We ran GGA-PBEsol on an Au atom occupying a Cu lattice site in AlCu (space group P6₃/mmc) (12.5% Au doping) and found that its density of states within about 0.4 eV of the Fermi level is 0.243 states/eV per atom.
We ran GGA-PBE on the (010) surface of IrMoO₅ (space group Amm2) (slab thickness = 3.9 Å) and found that its surface energy is 0.4 J/m².
We ran HSE on a Pb atom occupying an In lattice site (site 2 of 2) in ordered In₀.₄Ga₀.₂Al₀.₄N (space group R3m) (1 out of 6) (remark: doubtful: the moment doesn't fit the electron count, so bands are partly filled on this k-mesh) and found that its calculated widest gap near the Fermi level is 0.686 eV, its calculated gap between filled and empty levels is 0.000 eV, its net spin moment of the cell is 0.778 μB and its largest spin moment on one atom is 0.224 μB.
When As substituting for Si in Y2AlSi2 (space group C2/m) (1 in 14) is calculated with GGA-PBEsol (remark: doubtful: it includes the strain energy of another functional's geometry), the substitution energy is -0.7 eV.
We ran DFT-LDA on the (100) surface of YTiGe (space group P4/nmm) (4.0 Å film) and found that its work function is 3.3 eV.
We ran DFT-LDA on the (0001) surface of hcp Ni (space group P6₃/mmc) (slab thickness = 8.0 Å) and found that its density of states within about 0.2 eV of the Fermi level is 1.979 states/eV per atom, its spin polarisation near the Fermi level is -81.37 % and its largest spin moment on one atom is 0.622 μB.
When the (112̄0) surface of PdCoO₂ delafossite (slab thickness = 4.2 Å) is calculated with DFT-LDA, the surface energy is 2.0 J/m².
When a Sb atom occupying a Te lattice site (site 4 of 4) in ordered W₀.₂₅Mo₀.₇₅Te₂ (space group P6̄m2) (1 out of 24) is calculated with rev-vdW-DF2, the lattice constant a is 3.540 Å, the lattice constant c is 27.85 Å, the mean distance from the doped site to its 3 nearest neighbours is 2.749 Å and the change in volume per atom is -0.780 %.
We ran PW91 on SnSb (space group P4/mmm) (remark: doubtful) and found that its mean Fermi velocity is 11.32 10⁵ m/s.
When NbWGe₂Si₂ (space group Amm2) is calculated with MACE-MPA-0 (machine-learned potential), the shear modulus (Hill average) is 132.3 GPa, the Young's modulus (Hill average) is 320.5 GPa, the Poisson's ratio (Hill average) is 0.211, the longitudinal speed of sound in a polycrystal is 6.375 km/s, the transverse speed of sound in a polycrystal is 3.858 km/s and the elastic Debye temperature is 516.1 K.
In the lab, Si0.5Ge0.5 (alloy, amorphous) shows an optical gap of 1.45 eV (film, hydrogenated a-Si,Ge:H, about 50 at.% Ge, glow discharge, Tauc plot). We ran HSE06@PBE on the (100) surface of ordered Si₀.₅Ge₀.₅ (space group Pmna) (H-passivated thin film, t = 4.0 Å) and found that its calculated band gap is 2.7 eV.
When the (001) surface of Ni₃Sn₄ (space group C2/m) (slab thickness = 5.1 Å) is calculated with r²SCAN, the density of states within about 0.2 eV of the Fermi level is 0.687 states/eV per atom.
When CrPAs (space group C2/m) is calculated with GGA-PBEsol, the density of states within about 0.4 eV of the Fermi level is 0.367 states/eV per atom.
We ran GGA-PBE on a neutral Se vacancy in rock-salt SnSe (space group Fm-3m) (32-atom cell, Sn-rich) (remark: doubtful) and found that its defect formation energy is 1.3 eV.
When the (112̄0) surface of ordered SnSe₀.₅Te₀.₅ (space group R3̄m) (slab thickness = 6.5 Å) is calculated with GGA-PBEsol, the surface energy is 0.5 J/m².
We ran GGA-PBEsol on the (110) surface of Heusler VMn2Al (space group Fm-3m) (6.1 Å film) (remark: doubtful) and found that its work function is 4.9 eV.
We ran r²SCAN on a La atom occupying a Th lattice site in C15 ThIr₂ (1 out of 8) and found that its lattice constant a is 7.678 Å, its mean distance from the doped site to its 16 nearest neighbours is 3.224 Å and its change in volume per atom is 0.160 %.
Measurements on Fe2O3 (R-3c) find an ordered moment of 4.9 μB (α, for Fe). We ran DFT-LDA on α-Fe₂O₃ (space group R3̄c) and found that its density of states within about 0.4 eV of the Fermi level is 1.262 states/eV per atom, its spin polarisation near the Fermi level is -26.83 % and its largest spin moment on one atom is 2.878 μB.
We ran rev-vdW-DF2 on a sheet of ZnPS3 (space group C2/m) (2 layers) and found that its hole mass (harmonic mean over directions) is 0.486 m_e.
When neutral H in an interstitial position in MoTaS₄ (space group P6̄m2) (24-atom host supercell, chemical potentials taken from the elemental phases) is calculated with PET-MAD-S 1.6 (machine-learned potential) (remark: doubtful: it includes the strain energy of another functional's geometry), the defect formation energy is 0.3 eV.
When a (001) film of GdSb (about 9 Å thick, with Lu for the outermost Gd) is calculated with GGA-PBEsol (remark: doubtful), the density of states within about 0.2 eV of the Fermi level is 0.149 states/eV per atom and the spin polarisation near the Fermi level is 25.16 %.
When the (001) surface of r-TiAl₂ (slab thickness = 18.2 Å) is calculated with GGA-PBE, the work function is 4.2 eV.
When the (112̄0) surface of L11 PtCu (space group R3̄m) (slab thickness = 6.8 Å) is calculated with GGA-PBEsol, the work function is 4.7 eV.
We ran DFT-LDA on a neutral H-site vacancy in fcc NbH₂ (48-atom supercell) and found that its density of states within about 0.4 eV of the Fermi level is 0.346 states/eV per atom.